Calculated properties

At the HSE06 on r2SCAN geometries level, an In atom (bonded to 5 O; 3.56 Å from the defect) at interstitial H (charge -1; as H on metal; nearest metals Zn at 1.6 Å, Zn at 1.7 Å, Ga at 3.0 Å, In at 3.1 Å and Zn at 3.1 Å) in amorphous InGaZnO4 of low density (5.24 g/cm³) (remark: such values missed their lab check, which had only other elements; a learned potential made the glass; usually not the lowest form at this charge; includes a lasting rearrangement of the glass) shows a nuclear quadrupole interaction constant C_Q(¹¹⁵In) of 226 MHz.